DFT results

ordered Ga₀.₅Al₁.₅O₃ (No. 2), Si dopant on a Ga site (SiGa) by r2SCAN with HSE06 band edges (remark: further charges may be stable) → unpaired electrons (charge +1) 0.00, unpaired electrons (charge 0) 1
PtRh₂Te₆ (No. 162) by r2SCAN+rVV10 → layer strain when freed -4.5 %, layer spacing in the crystal 5.32 Å, shortest contact between layers 3.45 Å